First-principles data

* RbAlSi<sub>7</sub>P<sub>2</sub> (P2<sub>1</sub>/m, No. 11), temperature: 300: r²SCAN lattice thermal conductivity in its best direction at 300 K by the Boltzmann equation in r2SCAN 17.26 W/(m K), mean lattice thermal conductivity with one isotope of each element at 300 K by the Boltzmann equation in r2SCAN 11.76 W/(m K), share of the heat-carrying phonons' scattering that is by four-phonon collisions at 300 K by the Boltzmann equation in r2SCAN 6.7 %, free path beyond which half of the heat is carried at 300 K by the Boltzmann equation in r2SCAN 26.1 nm, lattice thermal conductivity along a at 300 K by the Boltzmann equation in r2SCAN 14.45 W/(m K), lattice thermal conductivity along b at 300 K by the Boltzmann equation in r2SCAN 17.26 W/(m K)
* LiTiPtIn (F-43m, No. 216), temperature: 300: r²SCAN lattice thermal conductivity in its best direction at 300 K by the Boltzmann equation in r2SCAN 7.58 W/(m K), mean lattice thermal conductivity with one isotope of each element at 300 K by the Boltzmann equation in r2SCAN 7.65 W/(m K), share of the heat-carrying phonons' scattering that is by four-phonon collisions at 300 K by the Boltzmann equation in r2SCAN 7.5 %, free path beyond which half of the heat is carried at 300 K by the Boltzmann equation in r2SCAN 64.8 nm, lattice thermal conductivity along a at 300 K by the Boltzmann equation in r2SCAN 7.58 W/(m K), lattice thermal conductivity along b at 300 K by the Boltzmann equation in r2SCAN 7.58 W/(m K)
* θ-alumina, temperature: 300: r²SCAN lattice thermal conductivity in its best direction at 300 K by the Boltzmann equation in r2SCAN 49.68 W/(m K), mean lattice thermal conductivity with one isotope of each element at 300 K by the Boltzmann equation in r2SCAN 37.95 W/(m K), share of the heat-carrying phonons' scattering that is by four-phonon collisions at 300 K by the Boltzmann equation in r2SCAN 3.3 %, free path beyond which half of the heat is carried at 300 K by the Boltzmann equation in r2SCAN 51.9 nm, lattice thermal conductivity along a at 300 K by the Boltzmann equation in r2SCAN 28.27 W/(m K), lattice thermal conductivity along b at 300 K by the Boltzmann equation in r2SCAN 49.68 W/(m K) [measured: Al2O3 (corundum, R-3c): thermal conductivity = 0.3 W/(cm K) (in the basal plane, 298 K)]
* Sn<sub>6</sub>Ge<sub>7</sub>Te<sub>10</sub>S<sub>3</sub> (R3, No. 146), temperature: 300: r²SCAN+rVV10 lattice thermal conductivity in its best direction at 300 K by the Boltzmann equation in r2SCAN 1.29 W/(m K), mean lattice thermal conductivity with one isotope of each element at 300 K by the Boltzmann equation in r2SCAN 1.12 W/(m K), share of the heat-carrying phonons' scattering that is by four-phonon collisions at 300 K by the Boltzmann equation in r2SCAN 7.8 %, free path beyond which half of the heat is carried at 300 K by the Boltzmann equation in r2SCAN 19.3 nm, lattice thermal conductivity along a at 300 K by the Boltzmann equation in r2SCAN 1.29 W/(m K), lattice thermal conductivity along b at 300 K by the Boltzmann equation in r2SCAN 1.29 W/(m K)